Simulation summary

FrAg3S2 (francium silver sulfide) (P-3m1) by DFT-r2SCAN -> volume per atom 32 Å³/atom
BaCu2GeSe4 (I222), under biaxial strain of -1.5% in the (001) plane by PBE0 -> volume per atom 26 Å³/atom